{"formula": "rhombohedral In₂Ga₃P₅", "sg": "R3m", "xc": "PBEsol", "electron effective mass m* [m₀]": 0.11}
{"formula": "Mg2Zn3O5", "sg": "Imm2", "xc": "LDA", "electron effective mass m* [m₀]": 0.25}
{"formula": "orthorhombic KLaTi₂O₆", "sg": "Amm2", "case": "shear strain of +3.38% between the [100] and [001] directions", "xc": "revTPSS", "electron effective mass m* [m₀]": 0.99}
{"formula": "trigonal In₄TeSe₂S", "sg": "P3m1", "xc": "PBE+D3(BJ)", "remark": "doubtful: the gap is so narrow that the bands may be inverted", "electron effective mass m* [m₀]": 0.05}
{"formula": "MgZn3O4", "sg": "Cm", "case": "+4.5% biaxial strain in the (001) plane", "xc": "PBE", "electron effective mass m* [m₀]": 0.19}
{"formula": "tetragonal Al₂AsSb", "sg": "P4̄m2", "case": "uniaxial [100] strain of -3%", "xc": "r²SCAN", "electron effective mass m* [m₀]": 0.19}
{"formula": "LiZnP", "sg": "F-43m", "case": "+1.5% uniaxial strain along [110]", "xc": "WC", "electron effective mass m* [m₀]": 0.32}
{"formula": "LiCuZrS3", "sg": "Cmcm", "xc": "PBE", "electron effective mass m* [m₀]": 0.56}
{"formula": "tetragonal MgZnSe₂", "sg": "P4̄m2", "case": "(100) plane strained biaxially by -0.5%", "xc": "PBE", "electron effective mass m* [m₀]": 0.14}
{"formula": "rhombohedral Mg₄SnSe₄Te", "sg": "R3m", "xc": "rev-vdW-DF2", "electron effective mass m* [m₀]": 0.26}
{"formula": "tetragonal Cs₂Pb₂Cl₃I₃", "sg": "P4̄m2", "xc": "PBE", "electron effective mass m* [m₀]": 0.51}
{"formula": "monoclinic Cd₅Zn₅S₂Se₈", "sg": "Cm", "xc": "PBE", "electron effective mass m* [m₀]": 0.08}
{"formula": "tetragonal BaCaTi₂O₆", "sg": "P4/mmm", "case": "uniaxial [001] strain of -1%", "xc": "PBEsol", "electron effective mass m* [m₀]": 0.55}
{"formula": "tetragonal ScSi₂TaO₈", "sg": "I4̄m2", "case": "(110) plane strained biaxially by +0.75%", "xc": "rSCAN", "electron effective mass m* [m₀]": 1.68}
{"formula": "CsKSnCl6", "sg": "F-43m", "xc": "MS2", "electron effective mass m* [m₀]": 0.58}
{"formula": "tetragonal ZrGeO₄", "sg": "I4̄m2", "case": "under an applied pressure of 6 GPa", "xc": "r²SCAN", "electron effective mass m* [m₀]": 0.60}